Simulation summary

compound & symmetry & case & method & remark & result \\
\hline
PdPt3In4 intermetallic & No. 229 & - & r²SCAN-L & - & mean atomic volume 18.0 Å³/atom \\
SnAg2BeTeS3 & No. 1 & - & PET-OMat-S (machine-learned potential) & - & mean atomic volume 23.7 Å³/atom \\
calcium hafnium zirconium nitride (Ca3HfZr2N6) & No. 12 & Ge_N defect (next to 3 Ca, 2 Hf and 1 Zr), substituted fraction x = 1/18 & DFT-HSE06 & - & calculated largest gap near EF 0.680 eV; calculated occupied-unoccupied gap 0.000 eV \\
Ga2S2Te & No. 109 & Cl_Te defect, substituted fraction x = 1/6 & r²SCAN+D3(BJ) & doubtful: it includes the strain energy of another functional's geometry & substitution energy E_sub 0.43 eV \\